crystal, symmetry, system, functional, surface energy [J/m²]
PbSnTe2 (lead tin telluride), P4/mmm, (210) slab, r²SCAN+rVV10, 0.4
Fe-Pd-Au compound FePd6Au, P4/mmm, (113) slab, r2SCAN, 1.6